Simulation summary

| formula | space group | case | method | remark | result |
|---|---|---|---|---|---|
| CaZn2Sb2 | P-3m1 | at 2 GPa | DFT-PBE | doubtful | electronic DOS in a window of about ±0.2 eV centered on the Fermi energy 0.043 states/eV per atom |
| zinc-blende aluminium phosphide | - | -3% uniaxial strain along [110] | DFT-PBEsol | - | strain-induced change in total energy 7.435 meV/atom; uniaxial stress (tension positive) -3.915 GPa |